triclinic C18H18Br2O10 (space group P-1) by HSE06 => calculated least direct gap 3.91 eV, calculated band gap with spin-orbit coupling 3.72 eV
tetragonal Ta2NbZn (space group P4/mmm) by r2SCAN => field gradient Vzz (Ta) 4.08 ×10²¹ V/m², field gradient's asymmetry (Ta) 0.00, quadrupole coupling size (Ta) 313 MHz, highest NQR line (Ta) 67.0 MHz, field gradient Vzz (Nb) 5.07 ×10²¹ V/m², field gradient's asymmetry (Nb) 0.00
LaTaSi3 (space group P63/mmc) by r2SCAN => plasma frequency 3.23 eV, rms Fermi velocity 3.86 ×10⁵ m/s, resistivity times mean free path 21.5 ×10⁻¹⁶ Ω m², lowest plasma frequency 2.89 eV, highest plasma frequency 3.82 eV, resistivity times mean free path along best axis 16.8 ×10⁻¹⁶ Ω m²
TiAgIn (space group Cmcm) by r2SCAN => electrons per atom (filled shells, Ti 3d) 2.9, band centre from the Fermi level (filled shells, Ti 3d) -1.36 eV, electrons per atom (filled shells, Ag 4d) 9.8, band centre from the Fermi level (filled shells, Ag 4d) -5.49 eV, electrons per atom (filled shells, In 5s) 1.2, band centre from the Fermi level (filled shells, In 5s) -6.36 eV
monoclinic Y4RuPt (space group C2/c) by r2SCAN => nearest neighbours (Y–Ru) 2.80 Å, nearest neighbours (Y–Pt) 2.91 Å
orthorhombic TlZnPdF6 (space group Imma) by HSE06 => sizes of the largest moments within atomic spheres (Pd) 0.60 μB
monoclinic K3Er2BiTe6 (space group C2/m) by r²SCAN+rVV10 (remark: 4f levels left out) => calculated band gap 2.4 eV
tetragonal CuAg2Au (space group P4mm) by r2SCAN => mean Bader charge (Cu) 0.25 e, mean Bader charge (Ag) 0.03 e, mean Bader charge (Au) -0.30 e
CsLiCeSe3 (space group P21/m) by r²SCAN+rVV10 => electrons per atom (filled shells, Cs 5p) 6.0, band centre from the valence band top (filled shells, Cs 5p) -7.59 eV, electrons per atom (filled shells, Ce 5d) 2.1, electrons per atom (filled shells, Ce 4f) 1.0, band centre from the valence band top (filled shells, Ce 4f) -0.57 eV, electrons per atom (filled shells, Se 4p) 4.7
monoclinic NiPuBr6 (space group C2/m) by r²SCAN+U+rVV10 => formation energy -1.2 eV/atom
Co4Ir (space group I4/m) by r2SCAN => elastic constant (C11) 329 GPa, elastic constant (C12) 149 GPa, elastic constant (C13) 180 GPa, elastic constant (C33) 283 GPa, elastic constant (C44) 154 GPa, elastic constant (C66) 115 GPa
orthorhombic BaRh2Si (space group Pmmn) by r2SCAN => electrons per atom (filled shells, Ba 5p) 5.9, band centre from the Fermi level (filled shells, Ba 5p) -13.29 eV, electrons per atom (filled shells, Rh 4d) 8.6, band centre from the Fermi level (filled shells, Rh 4d) -2.19 eV, electrons per atom (filled shells, Si 3p) 2.8, band centre from the Fermi level (filled shells, Si 3p) -3.50 eV